DFT results

crystal	space group	system	theory	remark	nearest-neighbour N–Sn distance, charge state +1 [Å]	N displacement from the ideal lattice site, charge state +1 [Å]
rutile SnO2	P42/mnm	N on O's site	r2SCAN meta-GGA	this charge state isn't settled	2.10	0.02